First-principles data

CdZrO3 (cadmium zirconate) (R-3c, no. 167); HSE06 hybrid DFT; enthalpy of formation -2.58 eV/atom